Q: What does PET-OMat-S+D3(BJ) (machine-learned potential) give for Si3GeTe4I4 (P1) (-1.5% biaxial strain in the (010) plane) (remark: without LO-TO splitting)?
A: The highest zone-center phonon frequency is 468 cm⁻¹.